First-principles data

Calculations on TaPt8Ga2 (space group C2/m) with r2SCAN meta-GGA yield an electrons per atom (filled shells, Ta 5d) of 3.7, a band centre from the Fermi level (filled shells, Ta 5d) of -3.66 eV, an electrons per atom (filled shells, Pt 5d) of 9.0, a band centre from the Fermi level (filled shells, Pt 5d) of -3.44 eV, an electrons per atom (filled shells, Ga 4s) of 1.1 and a band centre from the Fermi level (filled shells, Ga 4s) of -7.62 eV. With r2SCAN meta-GGA, we obtain for Al₂Ba₃Ge₂ (space group Immm, No. 71) an electrons per atom (filled shells, Ge 4p) of 3.8 and a band centre from the Fermi level (filled shells, Ge 4p) of -1.80 eV. Calculations on CuSbP₂O₈ (space group P2₁/m, No. 11) with r2SCAN meta-GGA yield an electrons per atom (filled shells, Cu 3d) of 9.2, a band centre from the valence band top (filled shells, Cu 3d) of -2.85 eV, an electrons per atom (filled shells, Sb 5s) of 1.3, a band centre from the valence band top (filled shells, Sb 5s) of -7.95 eV, an electrons per atom (filled shells, Sb 5p) of 1.2 and a band centre from the valence band top (filled shells, Sb 5p) of -7.15 eV. With r2SCAN meta-GGA, we obtain for Fe₅CrTi₆ (space group Immm, No. 71) an electrons per atom (filled shells, Ti 3d) of 2.9, a band centre from the Fermi level (filled shells, Ti 3d) of -1.96 eV, an electrons per atom (filled shells, Cr 3d) of 5.1, a band centre from the Fermi level (filled shells, Cr 3d) of -2.05 eV, an electrons per atom (filled shells, Fe 3d) of 6.9 and a band centre from the Fermi level (filled shells, Fe 3d) of -2.01 eV. With r2SCAN+rVV10, we obtain for Cs4LaAc3S8 (space group R-3m) an electrons per atom (filled shells, Cs 5p) of 5.9, a band centre from the valence band top (filled shells, Cs 5p) of -7.44 eV, an electrons per atom (filled shells, La 5d) of 1.7, an electrons per atom (filled shells, La 4f) of 0.2, a band centre from the valence band top (filled shells, La 4f) of -0.42 eV and an electrons per atom (filled shells, Ac 6d) of 1.7. With r2SCAN+rVV10, we obtain for C₁₄H₁₄CoO₇ (space group C2/c, No. 15) an electrons per atom (filled shells, Co 3d) of 7.2, a band centre from the valence band top (filled shells, Co 3d) of -2.08 eV, an electrons per atom (filled shells, H 1s) of 0.6, a band centre from the valence band top (filled shells, H 1s) of -7.42 eV, an electrons per atom (filled shells, C 2p) of 2.6 and a band centre from the valence band top (filled shells, C 2p) of -5.62 eV. With r2SCAN meta-GGA, we obtain for antiperovskite AlCe₃N (space group Pm-3m, No. 221) an electrons per atom (filled shells, N 2p) of 3.8 and a band centre from the Fermi level (filled shells, N 2p) of -3.55 eV. With r2SCAN meta-GGA, we obtain for ordered Ge₀.₃₁₂₅Si₀.₆₈₇₅ (space group Cm, No. 8) an electrons per atom (filled shells, Ge 4s) of 1.3, a band centre from the valence band top (filled shells, Ge 4s) of -9.33 eV, an electrons per atom (filled shells, Ge 4p) of 2.8, a band centre from the valence band top (filled shells, Ge 4p) of -3.64 eV, an electrons per atom (filled shells, Si 3p) of 2.8 and a band centre from the valence band top (filled shells, Si 3p) of -3.82 eV. With r2SCAN meta-GGA, we obtain for Sn₄Al₂Ba₃ (space group C2/m, No. 12) an electrons per atom (filled shells, Sn 5p) of 3.4 and a band centre from the Fermi level (filled shells, Sn 5p) of -2.21 eV. Calculations on WK₃OS₃Cl (space group Pca2₁, No. 29) with r2SCAN+rVV10 yield an electrons per atom (filled shells, S 3p) of 4.7, a band centre from the valence band top (filled shells, S 3p) of -1.42 eV, an electrons per atom (filled shells, Cl 3p) of 5.8 and a band centre from the valence band top (filled shells, Cl 3p) of -1.44 eV. With r2SCAN meta-GGA, we obtain for AcYRb₂O₄ (space group P2/m, No. 10) an electrons per atom (filled shells, Rb 4p) of 5.9, a band centre from the valence band top (filled shells, Rb 4p) of -10.56 eV, an electrons per atom (filled shells, Y 4d) of 1.2, a band centre from the valence band top (filled shells, Y 4d) of -1.83 eV, an electrons per atom (filled shells, Ac 6d) of 1.2 and a band centre from the valence band top (filled shells, Ac 6d) of -1.95 eV. Calculations on LaCuGe3 (space group Cmmm) with r2SCAN meta-GGA yield an electrons per atom (filled shells, Ge 4s) of 1.4, a band centre from the Fermi level (filled shells, Ge 4s) of -8.88 eV, an electrons per atom (filled shells, Ge 4p) of 2.7 and a band centre from the Fermi level (filled shells, Ge 4p) of -3.35 eV.